Computed values

At the r2SCAN meta-GGA level, Gd3MoO6 [#148] (remark: doubtful: it includes the strain energy of another functional's geometry) shows a ΔEf of -3.25 eV per atom.
According to DFT (PBEsol), V3Ru [Pm-3n] has a ΔEf of -0.27 eV per atom.
At the r2SCAN meta-GGA level, Cd7Se2Te5 [#12] (remark: doubtful: it includes the strain energy of another functional's geometry) shows a ΔEf of -0.45 eV per atom.
At the r2SCAN+SOC level, Y2SiS [P4/mmm] shows a ΔEf of -1.64 eV per atom.
At the r2SCAN+rVV10 level, ordered Hg0.25Mg0.75S0.25Te0.75 [#38] shows a ΔEf of -0.87 eV per atom.
At the r2SCAN meta-GGA level, HfRhPtSi [#119] shows a ΔEf of -0.83 eV per atom.
According to DFT (PBEsol), Zr3TaNi2 [#42] has a ΔEf of -0.30 eV per atom.
According to DFT-LDA, Sr2AuN [R-3m] has a ΔEf of -0.76 eV per atom.
At the PET-OMAD-S+D3(BJ) (machine-learned potential) level, K2TeBr4I2 [#12] shows a ΔEf of -1.23 eV per atom.
At the HSE06 hybrid DFT level, Ti2NbIn [#123] (remark: doubtful: it includes the strain energy of another functional's geometry) shows a ΔEf of -0.18 eV per atom.
According to LAK, ZrSnSe2Te2 [P3m1] (remark: doubtful: it includes the strain energy of another functional's geometry) has a ΔEf of -0.66 eV per atom.
At the r2SCAN meta-GGA level, ordered Ge0.125Si0.875C [#216] shows a ΔEf of -0.27 eV per atom.
According to optPBE-vdW, Rb2Au6Se3S [Cm] has a ΔEf of -0.47 eV per atom.
At the MACE-MPA-0 (machine-learned potential) level, In5GaP4Sb2 [#21] shows a ΔEf of -0.18 eV per atom.
According to mBEEF, YCu3P [I4mm] has a ΔEf of -0.57 eV per atom.
According to DFT-LDA, ordered Cs0.5Rb0.5KZnO2 [#38] has a ΔEf of -1.43 eV per atom.